* ordered Sc0.5Al0.5N in P3m1, #156: PBEsol formation energy -1.57 eV per atom
* CuPt-ordered In0.5Al0.5P: PET-OMAD-S (machine-learned potential) formation energy -0.36 eV per atom
* TiNbSiGe in Cmm2: r2SCAN formation energy -0.40 eV per atom
* ZrSiC2 in R3m, #160: PBEsol formation energy 0.03 eV per atom
* ScInN2 in R-3m: PET-OMat-S (machine-learned potential) formation energy -0.82 eV per atom
* RhNiAl2 in P4/mmm, #123: PBEsol formation energy -0.86 eV per atom
* ordered Ta0.5Nb0.5Ru in P4/mmm, #123: PET-OMAD-S (machine-learned potential) formation energy -0.26 eV per atom
* TiSiC2 in R3m: PET-OMat-S (machine-learned potential) formation energy -0.07 eV per atom